crystal  symmetry  system  functional  remark  ¹⁸¹Ta principal hyperfine constant of smallest magnitude [MHz]  intermediate-magnitude principal value of the ¹⁸¹Ta hyperfine coupling tensor [MHz]  ¹⁸¹Ta hyperfine tensor principal value of largest magnitude [MHz]
monoclinic ZrO2  P21/c  Sr on Zr's site next to Ta on Zr's site, charge -2, spin 1/2, about C1 symmetry, nucleus: Ta with 7 O at 1.95 to 2.27 Å, part of the defect and with the most spin  HSE  transition-metal guests' couplings missed their lab check; much of the isotropic part may be the PAW potential's error; the PAW potential made test molecules' isotropic parts too large; the orbital term is left out, and may be large; the isotropic part lacks core polarization; in a test radical the isotropic part was over 25% off the all-electron value  -336  -395  -567